Calculated properties

TASK on r²SCAN+rVV10 geometries predicts that an orthorhombic (Pca2_1) Hf₀.₅Zr₀.₅O₂(001) ferroelectric capacitor with Mo(110) electrodes at zero bias (8 cation planes thick, ordered alloy, bcc Mo strained to fit the film, abrupt single-domain model, polarization counted from cubic fluorite, with 1/2 O removed for each outermost cation at its top interface, at the top electrode) (remark: the same calculation in r2SCAN+rVV10 missed its lab check; includes any change in the interface's bonding) has a change in electron barrier height on polarisation reversal (pointing away from the electrode minus towards it) of 0.57 eV.

LDA on r²SCAN+rVV10 geometries gives a shorted MIM structure with VN(001) plates and a (001)-oriented P4mm BaTiO₃ insulator (17 cation planes thick, ending in TiO2, rock-salt VN strained to fit the film, abrupt single-domain model) (remark: the same calculation in r2SCAN+rVV10 missed its lab check; carriers spilled into the film in r2SCAN+rVV10, so barriers and fields reflect a pinned band edge, not the interface; includes any change in the interface's bonding) a change in electron barrier height on polarisation reversal (pointing away from the electrode minus towards it) of 0.10 eV.

RPBE on r²SCAN+rVV10 geometries gives an orthorhombic (Pca2_1) Hf₀.₅Zr₀.₅O₂(001) ferroelectric capacitor with W(110) electrodes at zero bias (8 cation planes thick, ordered alloy, bcc W strained to fit the film, abrupt single-domain model, polarization counted from cubic fluorite, with 1 O added for each outermost cation at its top interface, at the bottom electrode) (remark: the same calculation in r2SCAN+rVV10 missed its lab check; includes any change in the interface's bonding) a change in electron barrier height on polarisation reversal (pointing away from the electrode minus towards it) of -0.39 eV.

r²SCAN+rVV10 predicts that a shorted capacitor of polar (Pca21) HfO2 (111) between Ru(0001) electrodes (6 cation planes thick, hcp Ru strained to fit the film, abrupt single-domain model, polarization counted from cubic fluorite) (remark: this method missed its lab check; includes any change in the interface's bonding) has a change in electron barrier height on polarisation reversal (pointing away from the electrode minus towards it) of -0.21 eV, a switching-induced shift of the electron injection barrier, extrapolated to a thick film (P away from minus toward the electrode) of -0.19 eV and an effective screening length of -0.026 angstrom.

LDA on r²SCAN+rVV10 geometries predicts that a shorted capacitor of polar (Pca21) Hf0.5Zr0.5O2 (001) on W(110) and under Mo(110) (8 cation planes thick, ordered alloy, bcc W and bcc Mo strained to fit the film, abrupt single-domain model, polarization counted from cubic fluorite, at the bottom electrode) (remark: the same calculation in r2SCAN+rVV10 missed its lab check; sensitive to the k-mesh; includes any change in the interface's bonding) has a change in electron barrier height on polarisation reversal (pointing away from the electrode minus towards it) of -0.30 eV.

LDA on r²SCAN+rVV10 geometries gives a shorted capacitor of wurtzite AlN (0001) between SrO-ended SrNbO3(001) electrodes (8 cation planes thick, cubic perovskite SrNbO3 strained to fit the film, abrupt single-domain model) (remark: the same calculation in r2SCAN+rVV10 missed its lab check; the electrode is strained by up to 5.7%; an electrode reconstructed; sensitive to spin; includes any change in the interface's bonding) a change in electron barrier height on polarisation reversal (pointing away from the electrode minus towards it) of 2.93 eV.

spin-polarized r²SCAN+rVV10 on geometries relaxed without spin predicts that a (001)-oriented ferroelectric PbTiO₃ film (P4mm) sandwiched between short-circuited iridium-terminated IrAl(001) electrodes (17-cation-layer film, PbO termination, CsCl-structured IrAl strained to the film lattice, abrupt monodomain model) (remark: the same calculation in r2SCAN+rVV10 missed its lab check; the electrode is strained by up to 8.3%; sensitive to the k-mesh; includes any change in the interface's bonding) has a change in electron barrier height on polarisation reversal (pointing away from the electrode minus towards it) of -0.01 eV.

TASK on r²SCAN+rVV10 geometries gives a (001)-oriented ferroelectric KNbO₃ film (P4mm) sandwiched between short-circuited iridium-terminated IrAl(001) electrodes (17-cation-layer film, KO termination, CsCl-structured IrAl strained to the film lattice, abrupt monodomain model) (remark: the same calculation in r2SCAN+rVV10 missed its lab check; the electrode is strained by up to 6.1%; sensitive to the k-mesh; carriers spilled into the film in r2SCAN+rVV10, so barriers and fields reflect a pinned band edge, not the interface; includes any change in the interface's bonding) a change in electron barrier height on polarisation reversal (pointing away from the electrode minus towards it) of 0.95 eV.

TASK on r²SCAN+rVV10 geometries gives a (001)-oriented ferroelectric BaTiO₃ film (P4mm) sandwiched between short-circuited iridium-terminated IrAl(001) electrodes (17-cation-layer film, BaO termination, CsCl-structured IrAl strained to the film lattice, abrupt monodomain model) (remark: the same calculation in r2SCAN+rVV10 missed its lab check; the electrode is strained by up to 6.2%; carriers spilled into the film in r2SCAN+rVV10, so barriers and fields reflect a pinned band edge, not the interface; includes any change in the interface's bonding) a change in electron barrier height on polarisation reversal (pointing away from the electrode minus towards it) of -1.07 eV.

RPBE on r²SCAN+rVV10 geometries predicts that tetragonal (P4mm) PbZr₀.₅Ti₀.₅O₃(001) sandwiched between IrO₂-terminated SrIrO₃(001) electrodes under short-circuit conditions (17 cation planes thick, ending in PbO, ordered alloy, cubic perovskite SrIrO3 strained to fit the film, abrupt single-domain model) (remark: the same calculation in r2SCAN+rVV10 missed its lab check; sensitive to spin; includes any change in the interface's bonding) has a change in electron barrier height on polarisation reversal (pointing away from the electrode minus towards it) of 1.15 eV.

r²SCAN+rVV10 predicts that a wurtzite-type AlN(0001) capacitor with Ti-terminated TiN(111) electrodes at zero bias (8-cation-layer monodomain film, abrupt interfaces, NaCl-type TiN strained to match) (remark: this method missed its lab check; sensitive to spin; includes any change in the interface's bonding) has a change in electron barrier height on polarisation reversal (pointing away from the electrode minus towards it) of -0.37 eV, a switching-induced shift of the electron injection barrier, extrapolated to a thick film (P away from minus toward the electrode) of -0.37 eV and an effective screening length of -0.012 angstrom.

PBEsol on r²SCAN+rVV10 geometries predicts that ferroelectric orthorhombic (Pca2_1) HfO₂(001) sandwiched between CoAl(110) electrodes under short-circuit conditions (thickness 8 cation planes, CsCl-structured CoAl strained in plane to the ferroelectric, atomically sharp interfaces, monodomain, polarization with respect to the cubic fluorite phase) (remark: the same calculation in r2SCAN+rVV10 missed its lab check; the electrode is strained by up to 7.3%; includes any change in the interface's bonding) has a change in electron barrier height on polarisation reversal (pointing away from the electrode minus towards it) of -0.82 eV.

PBEsol with a finer k-mesh on r²SCAN+rVV10 geometries predicts that a shorted capacitor of tetragonal (P4mm) BaTiO3 (001) between RuO2-ended SrRuO3(001) electrodes (17 cation planes thick, ending in BaO, at -3% biaxial strain, cubic perovskite SrRuO3 strained to fit the film, abrupt single-domain model) (remark: the same calculation in r2SCAN+rVV10 missed its lab check; sensitive to the k-mesh; sensitive to spin; carriers spilled into the film in r2SCAN+rVV10, so barriers and fields reflect a pinned band edge, not the interface; includes any change in the interface's bonding) has a change in electron barrier height on polarisation reversal (pointing away from the electrode minus towards it) of 1.16 eV.

PBEsol with a finer k-mesh on r²SCAN+rVV10 geometries gives a wurtzite-phase Al₀.₇₅Sc₀.₂₅N (0001) layer between two grounded Ti-terminated TiB₂ (0001) contacts (8 cation layers thick, ordered alloy with zigzag minority-cation chains, AlB₂-type TiB₂ strained to match the film, abrupt interfaces, single domain) (remark: the same calculation in r2SCAN+rVV10 missed its lab check; the electrode is strained by up to 6.8%; includes any change in the interface's bonding) a change in electron barrier height on polarisation reversal (pointing away from the electrode minus towards it) of -0.37 eV.

r²SCAN+rVV10 predicts that ferroelectric t-PbTiO₃(001) (P4mm) between (001)-oriented platinum plates with no voltage across them (21 cation planes thick, ending in TiO2, fcc Pt strained to fit the film, abrupt single-domain model) (remark: this method missed its lab check; includes any change in the interface's bonding) has a change in electron barrier height on polarisation reversal (pointing away from the electrode minus towards it) of 0.46 eV, a switching-induced shift of the electron injection barrier, extrapolated to a thick film (P away from minus toward the electrode) of 0.49 eV and an effective screening length of 0.023 angstrom.

PBEsol with a finer k-mesh on r²SCAN+rVV10 geometries gives tetragonal (P4mm) KNbO₃(001) sandwiched between SrO-terminated SrRuO₃(001) electrodes under short-circuit conditions (thickness 17 cation planes, terminated by NbO₂, SrRuO₃ in the cubic perovskite structure strained to match the ferroelectric, abrupt junctions, single-domain state) (remark: the same calculation in r2SCAN+rVV10 missed its lab check; carriers spilled into the film in r2SCAN+rVV10, so barriers and fields reflect a pinned band edge, not the interface; includes any change in the interface's bonding) a change in electron barrier height on polarisation reversal (pointing away from the electrode minus towards it) of 0.53 eV.